First-principles data

According to HSE06, the vacancy-Mg pair (V<sub>O</sub>–Mg<sub>Zr</sub>) in monoclinic O<sub>2</sub>Zr [P2<sub>1</sub>/c] (lowest-energy structure taken separately for each charge) (remark: not checked against measurements) has a V<sub>rel</sub> (q = 0) of -2.0 Å³, a slope of the defect formation energy versus biaxial strain in the (001) plane (tensile positive) for charge state 0 of 48 meV/% and a formation energy change per unit tensile strain under [100] uniaxial stress, defect charge 0 of -13 meV/%.
According to ωB97M-V//ωB97X-D3(BJ), the gas-phase dissociation TaCl5(thf)⁺ → TaCl5⁺ + THF (thf: tetrahydrofuran) (remark: not checked against measurements) has a 0 K dissociation energy of 1.97 eV.
According to r2SCAN with semicore states, a Zn atom (bonded to 4 O at 1.95 to 2.04 Å) (the lower in coupling of 2 such) in amorphous In-Zn mixed oxide with a molar In-to-Zn ratio of 1:1 (quenched structure 1, no defects) (remark: such values missed their lab check; a learned potential made the glass) has a ⁶⁷Zn quadrupolar coupling constant C_Q of 11.2 MHz.
At the RPBE//r2SCAN+rVV10 level, the etch step (*Si)2SiF2 + H2O(g) → (*Si)SiF2(OH) + *SiH (H2O breaking the Si-Si back bond; once the site has reacted with 1 HF) on Si(111) with one H on each top Si atom (surface unit cell of 1.15 nm²) (remark: not checked against measurements) shows a reactant adsorption energy before reaction (negative means binding) of 0.03 eV and a ΔE<sub>rxn</sub> (separated reactants → product) of -0.21 eV.
According to ωB97X-D3(BJ), the transition state for the gas-phase silylation reaction Al(CH<sub>3</sub>)<sub>2</sub>Cl + Si<sub>2</sub>H<sub>6</sub> → Al(SiH<sub>3</sub>)(CH<sub>3</sub>)<sub>2</sub> + SiH<sub>3</sub>Cl (on the S = 0 spin surface) has a bond-forming Si···Cl distance of 2.37 Å and a forming-bond Si-Cl Mayer BO of 0.58.
According to PBE0-D3(BJ)//ωB97X-D3(BJ), the gas-phase reaction Si(CH3)3(OCH3) + cyclo[OSiH2OSiH2] → Si(CH3)3(OSiH2OSiH2OCH3) (second reactant: a molecular model of a siloxane ring of two Si; surface modeled: silica) (remark: not checked against measurements) has an activation enthalpy at 298 K relative to the separated reactants on the singlet surface of 23.8 kJ mol⁻¹.
At the rev-vdW-DF2 level, adsorbed CH<sub>3</sub>CH<sub>2</sub>CH<sub>3</sub> on Ir(111) (remark: this method missed its lab check on binding energies) shows a harmonic Gibbs free energy of adsorption at 10 Pa and 200 °C of 0.65 eV, a harmonic Gibbs free energy of adsorption at 10 Pa and 300 °C of 0.88 eV and a harmonic Gibbs free energy of adsorption at 10 Pa and 400 °C of 1.09 eV.
At the LDA level, a bilayer of α-In2Se3-type In2S3 (fourfold side down) on α-In2Se3-type In2S3 (fourfold side up) midway between AcBbA BcCaB and AcBbA CaAbC stacking (sites lettered from the bottom, anions in capitals, in an applied vertical field D/ε0, positive upward, atoms held fixed) (remark: not checked against measurements) shows an energy relative to AcBbA BcCaB stacking at -2 V/nm of 20.38 meV per unit cell, an energy relative to AcBbA BcCaB stacking at -1 V/nm of 20.49 meV per unit cell, an energy relative to AcBbA BcCaB stacking at -0.4 V/nm of 20.55 meV per unit cell, an energy relative to AcBbA BcCaB stacking at 0 V/nm of 20.57 meV per unit cell, an energy relative to AcBbA BcCaB stacking at 0.4 V/nm of 20.60 meV per unit cell and an energy relative to AcBbA BcCaB stacking at 1 V/nm of 20.62 meV per unit cell.
According to scalar-relativistic CCSD(T), a pair of neutral P and Rb atoms in vacuum (lowest state found, E(AB) − E(A) − E(B)) (remark: not checked against measurements) has an E<sub>int</sub> at R = 1.8 Å of 5.267 eV, an E<sub>int</sub> at R = 2 Å of 2.629 eV, an E<sub>int</sub> at R = 2.2 Å of 1.326 eV, an E<sub>int</sub> at R = 2.4 Å of 0.226 eV and an E<sub>int</sub> at R = 2.6 Å of -0.436 eV.
At the rev-vdW-DF2 level, substitutional defect Sn_Si in an unsupported MoSi<sub>2</sub>N<sub>4</sub> sheet one monolayer thick (remark: not checked against measurements) shows a formation energy when neutral (from α-Sn and diamond-structure Si) of 4.22 eV.
At the HSE06-D3(BJ)//r2SCAN+rVV10 level, the etch step (*N)2(*NH)SiF + HF(g) → (*N)(*NH)SiF2 + *NH (HF breaking the Si-N back bond (to *N), with a neighbouring group of the surface as the proton's relay) on β-Si<sub>3</sub>N<sub>4</sub>(0001) surface with 6.0 NH<sub>2</sub> and 6.0 NH groups per nm² (surface unit cell of 1.50 nm²) (remark: not checked against measurements) shows a reactant adsorption energy before reaction (negative means binding) of -0.71 eV, a ΔE<sub>rxn</sub> (separated reactants → product) of 0.20 eV and a product energy relative to the isolated reactants, at the most favourable site found of -0.13 eV.
At the B3LYP-D4/C-PCM level, Si-O bond breaking by aqueous F⁻/NH<sub>4</sub>⁺ etchant in the Si(OSiH<sub>3</sub>)<sub>2</sub>(CH<sub>3</sub>)-OSiH<sub>3</sub> cluster model of low-k carbon-doped oxide (associative reaction path, 1 M etchant as a preformed complex, 3 added explicit waters) (remark: this method missed its lab check) shows a ΔG(lower → upper point) at T = 25 °C using the barrier-determining pair from ωB97M-V of 90.4 kJ mol⁻¹.
According to ωB97M-V//ωB97X-D3(BJ), the gas-phase dissociation Hacnac⁺ → acnac⁺ (rearranged) + H (parent molecule: 4-methylamino-3-penten-2-one, acnac: the neutral radical of the 4-methylamino-3-penten-2-onato ligand) (remark: not checked against measurements) has a 0 K dissociation energy of 2.48 eV.
According to scalar-relativistic ωB97M-V, a pair of neutral Zr and Xe atoms in vacuum (lowest state found, E(AB) − E(A) − E(B)) (remark: not checked against measurements) has an E<sub>int</sub> at R = 0.8 Å of 635.0 eV, an E<sub>int</sub> at R = 0.9 Å of 409.6 eV, an E<sub>int</sub> at R = 1 Å of 275.9 eV, an E<sub>int</sub> at R = 1.1 Å of 189.9 eV, an E<sub>int</sub> at R = 1.2 Å of 132.1 eV and an E<sub>int</sub> at R = 1.3 Å of 93.43 eV.
At the r2SCAN+rVV10 level, lanthanum-doped Hf<sub>0.75</sub>Zr<sub>0.25</sub>O<sub>2</sub>, monoclinic P21/c polymorph, 6.25% cation-site substitution, 1.56% of O sites vacant as compensation (fully relaxed Hf<sub>23</sub>Zr<sub>7</sub>La<sub>2</sub>O<sub>63</sub> supercell, one special quasi-random structure) shows a beta angle of the monoclinic unit cell of 98.6 degrees and a V per cation of 34.94 Å³.
At the PBEsol level, a single Al atom adsorbed on monolayer 1T-PtSe<sub>2</sub> (before reaction with the surface) (remark: the same calculation in r2SCAN+rVV10 missed its lab check) shows an adsorption energy relative to the isolated gas-phase atom (positive = exothermic) of 2.25 eV.
According to r2SCAN + T-matrix and Boltzmann transport, Mo on Zn's site in wurtzite ZnO [P63mc] (charge +4, no free-carrier scattering, 1e20 defects/cm³, averaged over directions) (remark: this method missed its lab check on dopants that give free carriers; the defect's scattering is probably a little low; the change in the bonds probably reaches beyond the atoms calculated; rough, as a distortion around the defect is nearly unstable) has a phonon thermal conductivity degradation (T = 300 K) of 64 % and a defect contribution to the thermal resistivity at 300 K of 36 m K/kW.
At the r2SCAN + a Boltzmann size-effect model level, θ-NTa [P-6m2] ((0001)-oriented single crystal, current direction [11-20], completely diffuse boundary scattering at the surfaces) (remark: not checked against measurements; its bulk resistivity comes from a calculation that missed its lab check) shows a 295 K resistivity of a square nanowire, 5 nm × 5 nm cross-section of 377 micro-ohm cm, a 295 K resistivity of a square nanowire, 10 nm × 10 nm cross-section of 211 micro-ohm cm and a 295 K resistivity of a square nanowire, 20 nm × 20 nm cross-section of 124 micro-ohm cm.
At the HISS level, F on O's site in amorphous In-Ga-Zn oxide (In:Ga:Zn = 2:1:2) (remark: a learned potential made the glass; not checked against measurements; some sites trap no further electrons; some of its traps are shallow in r2SCAN, and may ionise in a larger cell) shows a standard deviation of the (+1/-1) charge transition level over sites of 0.35 eV.
At the PBEsol ΔSCF on HSE06 geometries level, a Ga atom (bonded to 5 O at 1.87 to 2.04 Å; 1.2 Å into the β-Ga2O3 from the interface) in a stack of amorphous SiO<sub>2</sub> on the (001) surface of β-Ga<sub>2</sub>O<sub>3</sub> (remark: atoms' shifts narrowly missed their lab check; one small model of the interface) shows a ΔE<sub>B</sub>(Ga 2p) relative to the average inside β-Ga<sub>2</sub>O<sub>3</sub> of 0.47 eV, an initial-state part of the Ga 2p shift (relative to the mean line inside the β-Ga2O3) of 0.28 eV and a final-state (screening) part of the Ga 2p shift (relative to the mean line inside the β-Ga2O3) of 0.19 eV.
According to r2SCAN, polar orthorhombic (Pca21) ZrO2 with uncompensated vacancies on 3.12% of the O sites ((111) film at +2% biaxial strain, Zr32O62 cell, single domain, axis 1 the long one and 3 along the polarization as counted from fluorite) (remark: not checked against measurements) has a stiffness coefficient C11 of 280 GPa, a stiffness coefficient C22 of 352 GPa, a stiffness coefficient C33 of 338 GPa, a stiffness coefficient C23 of 105 GPa, a stiffness coefficient C13 of 71 GPa and a stiffness coefficient C12 of 99 GPa.
At the PBEsol ΔSCF on r2SCAN+rVV10 geometries level, a Hf atom (bonded to 4 N and C, and to 2 O of the surface) of intact adsorbed Hf(NEtMe)4 on hydroxylated monoclinic HfO2(-111), with 2.3 terminal OH and 2.3 bridging OH per nm² (coverage 0.76 per nm²) (remark: its lab check passed, but had no case like this; less sure for a transition metal in a compound) shows a Hf 4f7/2 BE shift from the substrate signal of -0.42 eV.
At the r2SCAN+rVV10 level, a surface O atom (bonded to 3 Y; 0.3 Å below the surface's top heavy atom; one of 12 alike) of Y<sub>2</sub>O<sub>3</sub>(111) (bixbyite, clean surface) shows a shortest O–Y bond length of 2.18 Å and a longest O–Y bond length of 2.23 Å.
At the HSE06-D3(BJ)//r2SCAN+rVV10 level, the reaction SiH4(g) → SiH3* + H* (dissociative adsorption) at two bonded surface atoms (bare Ge and bare Ge) on H-terminated Ge(110) except at the reaction site (surface cell area 1.36 nm²) (remark: not checked against measurements) shows a reactant adsorption energy (negative if bound) of -0.42 eV and a reaction energy ΔE, separated reactants → product of -1.75 eV.
At the HSE06 on r2SCAN+rVV10 geometries level, polar orthorhombic (space group No. 29) ZrO<sub>2</sub> with Ca on 3.12% of cation sites, compensating V_O on 1.56% and uncompensated V_O on 1.56% of O sites (stress-free boundary conditions, one quasirandom Zr<sub>31</sub>CaO<sub>62</sub> simulation cell, whole-cell polarization switching that swaps polar and spacer layers) (remark: not checked against measurements) shows a polarisation switching barrier of 37.2 meV per formula unit.
At the ωB97M-V/SMD//B3LYP-D4 level, the intermediate in the aqueous cleavage of the Si-C bond of Si(OH)3-CH2SiH3 (a cluster model of SiC or SiCO) by acid hydrolysis with H3O⁺ (4 further explicit waters, etchant at 1 mol/L, direct path with no adduct; at this point: with the bond whole) shows a Si-C Wiberg bond order (bond to the leaving group) of 0.29, a q<sub>IAO</sub>(central Si) of 1.95 e and a q<sub>IAO</sub>(leaving C) of -1.00 e.
According to HSE06, a Si-site vacancy in 4H-CSi (Si(h) site, total magnetization 2 μ_B (q = 0) and 3 μ_B (q = -1), metastable structure at q = 0) (remark: may be a broken-symmetry spin state) has a ΔQ in the one-dimensional configuration coordinate diagram (0/-1) of 0.67 amu^½ Å and a maximum atomic displacement between charge states 0 and -1 of 0.06 Å.
At the ωB97X-D3(BJ) level, the gas-phase protolysis Ru(EtCp)(dmpd) + HI → Ru(EtCp)I + Hdmpd (Hdmpd: 2,4-dimethyl-1,3-pentadiene, dmpd: 2,4-dimethylpentadienyl) shows a new Ru–I bond length in the first product of 2.56 Å, a MBO(Ru–I) for the new bond in the first product of 0.96, a Hirshfeld charge of Ru in the first product of 0.27 e, a newly formed H–C bond distance in product 2 of 1.10 Å and a BO_Mayer(H–C) of the new bond in product 2 of 0.96.
At the RPBE//r2SCAN+rVV10 level, the reaction ZrH* + 3 F* → Zr vacancy + ZrHF3(g) at a top Zr atom (originally bonded to 6 F) on β-ZrF4(100) (1.54 nm² cell) (remark: not checked against measurements) shows an etch product desorption energy of 0.79 eV.
At the transition-state theory on rev-vdW-DF2//r2SCAN+rVV10 level, the reaction Hf(MeCp)2Me(OMe) → C14H19HfO* + H* (by C-H scission; Hf(MeCp)2Me(OMe) = methoxo(methyl)bis(methylcyclopentadienyl)hafnium) at a full inhibitor layer of ethanol (bound by EtOH → C2H5O* + ½ H2; 6.7 per nm²), less one molecule per cell, on clean W(110) (1.48 nm² slab cell, gas phase at 10 Pa) (remark: not checked against measurements; the reference layer relaxed to a lower form; with estimated vibrations) shows an Arrhenius activation energy for reaction from the adsorbed state (250 °C) of 1.98 eV, a log k (base 10, k in s⁻¹) for the surface reaction from the adsorbed state at 250 °C of -8.4 and a log10 of the reaction probability at 250 °C of -22.7.
At the r2SCAN level, Cu-Al divacancy in CuAl2 [I4/mcm] (remark: this method missed its lab check on diffusion in compounds) shows a migration energy E<sub>m</sub> (∥ c) of 0.63 eV and an activation energy for diffusion along c (formation + migration), stoichiometric crystal at 300 °C of 2.63 eV.
At the PBE0-D3(BJ)//ωB97X-D3(BJ) level, gaseous YOBr (name: bromooxoyttrium) (remark: not checked against measurements) shows a vertical ionisation energy (VIE) of 9.06 eV, an adiabatic ionization energy (AIE) of 8.78 eV, a vertical first electron affinity of 1.35 eV, an AEA of 1.43 eV and a vertical electron detachment energy of the anion of 1.49 eV.